First-principles data

Crystal; Space group; System; Functional; Remark; CQ(⁷³Ge) [MHz]; Electric field gradient asymmetry parameter
α-quartz germania; P3_121; Vac_Ge defect, charge -1, spin 1/2, about C1 symmetry, nucleus: Ge with 4 O at 1.73 to 1.74 Å, 4.42 Å from the atom with the most spin; hybrid DFT (HSE06); "this charge is never the stable one; the sign means little, as η is near 1"; 8.01; 0.99